Within DFT-HSE06, SrCa4O5 (I4/m) is found to have a calculated minimum direct band gap of 5.23 eV and a calculated fundamental gap including spin–orbit effects of 5.16 eV.

Al2Sr3As4 (No. 15) was studied in derived from AMSET without the carriers' screening of phonons (r2SCAN's bands fitted to HSE06's, with spin-orbit coupling), and from the phonons' Boltzmann equation (r2SCAN+rVV10), where its maximum n-type thermoelectric figure of merit at 600 K (κL scaled from 300 K) equals 0.374.

SnGaCuS4 (No. 82) was studied in Boltzmann equation in the hybrid HSE06, where its proportion of lattice thermal conductivity due to interband phonon tunnelling at 300 K (Boltzmann transport, HSE06) equals 1.00 %, its κL,max/κL,min at 300 K (HSE06, BTE) equals 1.39, its LTC in the most thermally resistive direction at 300 K from the phonon Boltzmann equation at the HSE06 level equals 8.50 W/m·K, its average phonon linewidth as a percentage of frequency at 300 K from a BTE calculation at the HSE06 level equals 1.70 % and its average lattice thermal conductivity at 300 K (HSE06) equals 9.61 W/m·K.

SrAl3Si (I4mm) was studied in DFT-r2SCAN, where its volume equals 21 Å³/atom.

Within DFT-r2SCAN, pyrochlore Mn2Y2O7 is found to have a formation energy of -2.9 eV atom⁻¹.

Sc2CaSe4 (No. 227) was studied in a model fitted to full electron-phonon transport (PBEsol, on bands fitted to HSE06's, with spin-orbit coupling), where its optimal orientation-averaged p-type S²σ from a model fitted to full e-ph matrix elements equals 4.4 μW/(cm K²).

spinel In5AgS8 was studied in r2SCAN+rVV10, where its volume equals 23 Å³/atom.

Ho3Ca2Se6 (No. 12) was studied in r2SCAN+rVV10, where its volume equals 26 Å³/atom.